Within HSE06, near-interface N_O in an a-HfO2/a-SiO2 stack (1.3 Å into the amorphous HfO2 from interface 1, at a site bonded to 3 Hf) (remark: one site in one model; shallow levels aren't counted; includes a wider rearrangement of the stack; a more oxidized form may be more stable) is found to have a thermodynamically stable charge state with EF at the valence band maximum of amorphous HfO2 of 5 e and a q(EF = E_CBM), a-HfO2 of -1 e.